When a complex of H in an interstitial position and a substitutional W impurity at the Hf site in monoclinic HfO₂ (charge -1, spin 1, about C1 symmetry, nucleus: Hf with 7 O at 2.03 to 2.27 Å, 3.3 Å from the atom with the most spin) is calculated with PBEsol on HSE06 geometries (remark: hardly checked against measurements for such a metal; the isotropic part lacks core polarization), the A_iso(¹⁷⁷Hf) is 13.5 MHz and the ¹⁷⁷Hf anisotropic hyperfine parameter b (A∥ = a + 2b) is 0.39 MHz.